MACE-MPA-0 (machine-learned potential) predicts that Ga4Fe6Li (R-3m, no. 166) has a lowest q = 0 optical phonon frequency ν_opt (minus sign if imaginary) of 66.59 cm-1.
HSE06@PBE predicts that AgNa2I3 (P-3m1, no. 164) (+0.8% biaxial strain in the (0001) plane) has a theoretical band gap of 3.57 eV.
PET-MAD-S 1.6 (machine-learned potential) predicts that indium monoselenide (InSe) (P6_3/mmc, no. 194) (remark: doubtful: it includes the strain energy of another functional's geometry) has a ΔHf of -0.48 eV/atom. Measurements on InSe (phase not stated) find a formation enthalpy of -118 kJ/mol, or -0.6115 eV/atom (298.15 K).
PBEsol+D3 predicts that zinc-blende SnC (F-43m) has a volume of 15.7 Å3/atom.
DFT (r2SCAN) predicts that LiMnO2 (P-1) has a net magnetic moment μ of 0.00 μB/atom.
LAK predicts that Cu5NiSn2 (Pm) (+0.8% uniaxial strain along [001]) has a DOS within ~0.2 eV of EF of 0.325 states/eV per atom.
DFT (PBEsol) gives ZnHgCdS3 (P3m1, no. 156) (-1.2% biaxial strain in the (0001) plane) an elastic strain energy of 2.396 meV per atom and a mean in-plane stress σ∥ (positive = tensile) of -1.256 GPa.
rev-vdW-DF2 gives NbMoSe2Te2 (P-6m2) (-1% biaxial strain in the (0001) plane) a DOS within ~0.2 eV of EF of 0.624 states/eV per atom, an elastic strain energy of 2.708 meV per atom and a mean in-plane stress σ∥ (positive = tensile) of -1.568 GPa.